HSE06-D3(BJ)//r²SCAN+rVV10 gives the reaction Pb(C2H5)2* → Pb vacancy + Pb(C2H5)2(g) at a top Pb atom (originally bonded to 7 F) on β-PbF$_{2}$(111) slab (surface unit cell of 1.35 nm²) (remark: not checked against measurements; a state may be metastable; includes a rearrangement of the surface; may include a rearrangement of the surface; the vacancy's form may be peculiar to r2SCAN+rVV10) an energy change on desorption of the etch product of 1.56 eV.
r²SCAN+rVV10 gives the band of the torsion of OH bonded to Hf (mixed with the Hf-O stretch of OH bonded to Hf; one mode per cell) at the reacting site before the step O-H* + AlEt3 → O-AlEt2* + C2H6 on hydroxylated ($\bar{1}$11) surface of monoclinic HfO$_{2}$ with 2.3 terminal OH/nm² and 2.3 bridging OH/nm² (1.3 nm² supercell) (remark: such values missed their lab check in r2SCAN+rVV10) a harmonic vibrational wavenumber ν̃ of 533 cm-1.
r²SCAN ΔSCF on r²SCAN+rVV10 geometries gives a C atom (in a molecule with no bond to the surface; bonded to 3 H and C) of intact adsorbed Pt(MeCp)Me3 on amorphous Al2O3 with 7.2 OH per nm² (coverage 0.90 per nm²) (remark: its lab check passed, but had no case like this; one small patch, and a learned potential made the glass; the surface is metastable, as it has a lower form) a C 1s core-level binding energy (CLBE, from the surface's pre-adsorption vacuum level, aligned to one measured peak) of 289.63 eV.
HSE gives Tc on Si's site in alpha-quartz SiO2 in P3221 (charge 0, spin 1/2, about C2 symmetry, nucleus: Tc with 4 O at 1.85 to 1.86 Å, part of the defect and with the most spin) (remark: transition-metal guests' couplings missed their lab check; the ground state is unsure; the orbital term is left out, and may be large) an isotropic ⁹⁹Tc hyperfine coupling a of -467 MHz and a technetium-99 anisotropic hyperfine coupling b (A∥ = a + 2b) of -133 MHz.
HSE gives a Cr-on-Sn substitution in tetragonal rutile stannic oxide (charge +1, spin 1/2, about D2h symmetry, nucleus: Sn with 6 O at 2.04 to 2.12 Å, 3.17 Å from the atom with the most spin, mean of 2 alike) (remark: the ground state is unsure; the isotropic part lacks core polarization) an isotropic ¹¹⁹Sn hyperfine coupling constant A$_{iso}$ of -371 MHz and an anisotropic ¹¹⁹Sn hyperfine coupling constant b (A∥ = a + 2b) of -11.1 MHz.
r²SCAN gives an extra C atom in amorphous Ir45Ta55 (in one cell, at the most stable site, with nearby atoms Ta 2.09, Ta 2.11, Ta 2.16, Ta 2.20, Ta 2.27, Ta 2.34 Å away) (remark: a learned potential made the glass) a C net atomic charge (Bader partitioning) of -1.91 e, an estimated carbon partial volume v_C of 6.3 Å^3 and a displacement of the most displaced host atom (Ir) of 0.55 Å.
r²SCAN with semicore states predicts that an O atom (bonded to 1 Ga and 3 Zn at 1.90 to 2.06 Å) in non-crystalline In–Ga–Zn oxide with [In]:[Ga]:[Zn] = 1:2:1 (quenched structure 7, no defects) (remark: such values missed their lab check; a learned potential made the glass) has an oxygen-17 quadrupolar coupling C_Q of 2.29 MHz.
PBEsol on HSE06 geometries predicts that a defect pair of an Y-on-Zr substitution and an O monovacancy in zirconium orthosilicate in I4$_{1}$/amd (charge 0, spin 1/2, about Cs symmetry, nucleus: Y with 7 O at 2.17 to 2.37 Å, part of the defect, 3.7 Å from the atom with the most spin) (remark: this charge is never the stable one) has an atomic spin population (Voronoi partitioning) of 0.066 electrons.
r²SCAN predicts that an O atom (bonded to 1 In and 2 Ga; 3.00 Å from the defect) at an O vacancy (charge +2; the missing O was bonded to 1 In and 2 Ga; nearest metals Ga at 2.2 Å, In at 2.3 Å, Ga at 2.7 Å, Ga at 2.9 Å and Ga at 3.3 Å) in amorphous indium gallium oxide with an atomic In:Ga ratio of 1:5 (remark: not checked against measurements; a learned potential made the glass; without the cell's charged background, about 0.2 eV higher per unit of positive charge; with the core hole its sign may differ) has an initial-state chemical shift of the O 1s binding energy from its mean in the defect-free film of 0.38 eV and an initial-state contribution to the O 1s binding energy shift, referenced to the same atom with no defect present of 0.40 eV.
HSE06//r²SCAN+rVV10 gives the reaction H(surface) + HCl(g) → Cl(surface) + H2(g) on germanium (100)-(2×1) with a single hydrogen on each dimer atom, after 3.1 H per nm² are replaced by chlorine (surface unit cell of 1.28 nm²) (remark: r2SCAN+rVV10 missed its lab check on metals) an average reaction energy from zero to this coverage of -0.49 eV and a mean reaction energy between 1.6 nm⁻² and this coverage of -0.46 eV.
r²SCAN predicts that a Se-on-O substitution in baddeleyite (zirconium oxide) (on O bonded to 3 Zr at 2.09 Å on average, magnetization 0 μB per cell at charge 0 and 1 μB per cell at charge -1) (remark: one charge would lose its carrier to a band; such values missed their lab check) has a Franck–Condon relaxation energy in charge state 0 after a vertical transition from charge state -1 of 0.57 eV, a Huang-Rhys parameter for charge state 0, from the relaxed geometry of charge state -1 of 11, a ħΩ (charge 0, 0/-1 configuration coordinate) of 39 meV and a ħΩ (charge -1, 0/-1 configuration coordinate) of 26 meV.
PBEsol on HSE06 geometries gives a defect pair of a S substitutional and a N interstitial in diamond cubic elemental silicon in Fd$\bar{3}$m (Q = 0, S = 1/2, point group ~Cs) (remark: the cell is far too small for this state) a total spin population on the N atoms of 0.00 electrons, a total spin population on the S atoms of 0.04 electrons and a total spin population on the Si atoms of 0.96 electrons.
rev-vdW-DF2 gives Al(CH$_{3}$)$_{3}$ adsorbed on Ru(0001) precovered with 3.1 Me-amd per nm² (1.59 nm² cell, Me-amd: N,N'-dimethylacetamidinate) (remark: a pose with a barely broken bond is lower; an adsorbed state may be short-lived; it may split as it lands) a net QTAIM charge on the adsorbate of -0.01 e, an adsorption-induced work function change of 0.18 eV and a highest adsorbate normal-mode frequency (harmonic approximation) of 3009 cm-1.
ωB97X-D3(BJ) predicts that the protonolysis reaction BF$_{2}$CH$_{3}$(g) + HF(g) → BF$_{3}$(g) + CH$_{4}$(g) has a first reactant's reacting B–C bond length of 1.56 Å, a Mayer bond order (MBO) of the reactive B–C bond in the first reactant of 1.19, a B partial charge in the first reactant (Hirshfeld scheme) of 0.34 e, a d(H–F) of the reacting bond in the second reactant of 0.93 Å and a Mayer bond order of the reacting H-F bond in the second reactant of 0.97.
r²SCAN+rVV10//rev-vdW-DF2 predicts that SiH$_{2}$I on PF$_{3}$-covered, Si-terminated NiSi$_{2}$(111) (PF$_{3}$ coverage 1.7 nm⁻²) (1.15 nm² surface supercell) (remark: the same calculation in rev-vdW-DF2 missed its lab check on clean surfaces; an adsorbed state may be short-lived) has a formation energy (gas-phase references: SiH$_{4}$, HI, H$_{2}$) of -1.79 eV and an adsorption energy difference from the bare surface (positive if weaker) of -0.10 eV.
PBEsol at r²SCAN's lattice gives a defect pair of a Li-on-Ga substitution and a N-on-O substitution in β-gallia (charge +3, at a 4-fold site of Ga and a 3-fold site of O, C1 symmetry, local vibrational mode: the 3rd highest of 3) (remark: its lab check passed, but had no case like this; may lie within the host's longitudinal optical band) an ω$_{harm}$ of 804 cm-1.
r²SCAN-D4//ωB97X-D3(BJ) gives the gas-phase oxidative addition Ru(CH3)Cp(CO) + CH4 → RuH(CH3)2Cp(CO) (remark: the same calculation in ωB97M-V missed its lab check on transition metals' reaction enthalpies; a species has a lower, rearranged form; the path may end in a higher isomer of the product) a 298 K reaction enthalpy of -9.8 kJ mol⁻¹.
r²SCAN gives an O atom (bonded to 2 In and 2 Ga; 2.67 Å from the defect) at an O vacancy (charge 0; the missing O was bonded to 2 In and 1 Ga; nearest metals Ga at 1.6 Å, In at 2.0 Å, In at 2.6 Å, In at 3.1 Å and In at 3.4 Å) in amorphous indium gallium oxide with an atomic In:Ga ratio of 2:1 (remark: such values missed their lab check; a learned potential made the glass; the sign means little, as η is near 1) an oxygen-17 quadrupolar coupling C_Q of 2.08 MHz and a η$_{Q}$ of 0.94.
harmonic transition-state theory on rev-vdW-DF2 gives the reaction TiCpCl3* + SiCl3* → TiCpCl2* + SiCl4* on Si/Ti-terminated C54-TiSi2(131) (axes a < b < c) (remark: this method missed its lab check on barriers; only an estimate, as no saddle converged) a log10(k$_{f}$/s⁻¹) at 200 °C, per site at unit coverages of 1.5, a log10(k$_{f}$/s⁻¹) at 300 °C, per site at unit coverages of 3.6, a log10(k$_{f}$/s⁻¹) at 400 °C, per site at unit coverages of 5.0 and a common logarithm of the rate constant of the back reaction in s⁻¹ per site, at 300 °C and unit coverages of 13.1.
LC-ωPBE-D3(BJ)/SMD//B3LYP-D4 predicts that the aqueous oxidation of the Si-Si bond of Si(OH)-Si at a corner of a ten-atom cage cut from silicon and capped with H, as on a (111) face (a cluster model of silicon) by H2O2 with NH3 (3 further explicit waters, etchant at 1 mol/L, its parts already together, multistep oxidation) (remark: this method missed its lab check; no saddle was found, so a constrained structure stands in for it; in ωB97M-V/SMD it lies below a neighboring minimum, so is no barrier from that side) has a Gibbs free energy of TS2 (Si–Si bond cleavage) relative to the separated reactants at 25 °C of 71.3 kJ mol⁻¹.
r²SCAN ΔSCF on r²SCAN+rVV10 geometries gives an N atom (bonded to 2 C and Hf, and to Ti of the surface; N-C 1.46 to 1.47 Å, N-Hf 2.29 Å, N-surface Ti 2.28 Å; one of 2 alike) of intact adsorbed HfCp(NMe2)3 on bare, unpassivated (100) TiN (areal coverage of 0.86 per square nanometer) (remark: not checked against measurements; the hole is probably overscreened in this small cell) a core-level N 1s binding-energy shift (relative to N bonded to 2 C and Hf in gaseous HfCp(NMe2)3, a mean over 3 such atoms, after adding the adsorbate-free surface's work function) of -1.00 eV and a final-state (screening) part of the N 1s shift (relative to N bonded to 2 C and Hf in gaseous HfCp(NMe2)3, a mean over 3 such atoms, after adding the adsorbate-free surface's work function) of -1.90 eV.
HSE predicts that a defect pair of a Hf-on-Al substitution and a Sc-on-Al substitution in wurtzite aluminium nitride (charge 0, spin 1/2, about C1 symmetry, nucleus: Sc with 4 N at 2.05 to 2.11 Å, part of the defect and with the most spin) has an atomic spin population (Voronoi partitioning) of 0.306 electrons, a s contribution to the site's PAW-sphere spin magnetisation of 0.006 electrons, a PAW-sphere p spin population of the atom of 0.029 electrons and a N$_{d}$↑ − N$_{d}$↓ in the atom's PAW sphere of 0.197 electrons.
GGA-PBEsol predicts that Sn-segregated Mo(110)/wz-AlN(000$\bar{1}$) coincidence interface, N-terminated (area per solute 0.84 nm², supercell with 6:5 surface cells, rotation angle 19.5°, in-plane strains in AlN of 1.4% and -0.6%) (remark: the same calculation in r2SCAN missed its lab check; an idealized interface, with no sites tried inside the AlN) has a Rice-Wang strengthening energy per solute atom (positive = strengthening, negative = embrittling), solute remaining on the Mo surface of -2.17 eV.
optB86b-vdW on r²SCAN geometries gives Zn diffusion via vacancies in hafnium monocarbide in Fm$\bar{3}$m (replacing carbon, with a carbon-site vacancy as its partner) (remark: not checked against measurements; activation energies built on it missed their lab check) an E$_{m}$ (3D) of 3.74 eV and a highest transition-state energy among the impurity hops, referenced to the ground-state impurity–vacancy complex of 2.14 eV.
LAK on r²SCAN geometries gives an O atom (bonded to 2 Ga and 1 Zn; to 2 Ga and 2 Zn without the defect; 3.65 Å from the defect) at interstitial H (charge +1; as a hydroxyl; nearest metals Ga at 2.3 Å, Zn at 2.6 Å, Zn at 2.6 Å, Ga at 3.1 Å and Zn at 3.1 Å) in amorphous gallium zinc oxide with an atomic Ga:Zn ratio of 2:1 (remark: such values missed their lab check; a learned potential made the glass) an oxygen-17 quadrupolar coupling C_Q of -4.41 MHz.
rev-vdW-DF2 predicts that HCOOH adsorbed on Rh(111) precovered with 1.9 (MeCp) per nm² (1.57 nm² cell) (remark: this method missed its lab check on clean surfaces) has an adsorption energy E$_{ads}$ (negative = bound) of -0.63 eV.
HSE06 on r²SCAN+rVV10 geometries gives ZrO$_{2}$:Sn (Pca2₁, Sn on 6.25% of cation sites) (Zr$_{30}$Sn$_{2}$O$_{64}$ SQS (one configuration), (001) film strained biaxially by +2%, collective polarization reversal, anions crossing the cation planes, Pbcm-mediated) a computed E$_{gap}$ (at the transition state) of 4.92 eV.
RPBE on r²SCAN geometries gives one impact of a neutral 15 eV Ar atom on clean Si$_{0.5}$Ge$_{0.5}$(100)-p(2×2) surface with buckled dimers (incident along the normal, aimed at a point 0.1 Å from the highest Si atom, on a line that passes 0.10 Å from Si 0.9 Å below the top and 1.97 Å from Ge 3.1 Å below the top, slab at 0 K, at the moment of the greatest force on the projectile) (remark: not checked against measurements; one trajectory, not a mean) a system potential energy measured from that of the unperturbed target and the free projectile of 8.52 eV.
r²SCAN gives Mg on Nb's site in NbB2 in P6/mmm (remark: not checked against measurements; the ideal crystal is unstable in this method) a solution energy of Mg relative to bulk Mg and bulk Nb of 0.83 eV.
ωB97M-V//ωB97X-D3(BJ) gives the gas-phase ligand-exchange reaction Ta(C$_{2}$H$_{5}$)(CH$_{3}$)$_{3}$Cl + Zn(C$_{2}$H$_{5}$)$_{2}$ → Ta(C$_{2}$H$_{5}$)$_{2}$(CH$_{3}$)$_{3}$ + Zn(C$_{2}$H$_{5}$)Cl an Eckart tunnelling factor κ at 100 °C for the highest TS of 1, an Eckart tunnelling factor κ at 200 °C for the highest TS of 1, an Eckart tunnelling factor κ at 300 °C for the highest TS of 1 and an Eckart tunnelling factor κ at 400 °C for the highest TS of 1.
r²SCAN ΔSCF on HSE06 geometries predicts that an O atom (bonded to 1 P at 1.59 Å and 1 Si at 1.60 Å with an angle of 159°; bonded to the added P; 3.9 Å into the amorphous SiO2 from the interface) at a Si dangling bond (backed by three O) with P in place of the Si (charge 0; 4.3 Å into the amorphous SiO2 from the interface) in a stack of SiO$_{2}$/Si$_{0.75}$Ge$_{0.25}$(110) system with the in-plane lattice parameter fixed to that of Si (remark: atoms' shifts narrowly missed their lab check; one small model of the interface) has a ΔBE(O 1s) vs. the interior mean of defect-free amorphous SiO$_{2}$ of -0.21 eV.
r²SCAN+rVV10 gives the reaction O(surface) + 1/2 S2(g) → S(surface) + 1/2 O2(g) on initially bare tetragonal SrTiO3(001), TiO2-ended, after replacing 7.4 O per nm² by S (surface unit cell of 1.21 nm²) (remark: not checked against measurements; a rebuilt layer, which a real surface needn't reach) an average reaction energy from zero to this coverage of 1.83 eV.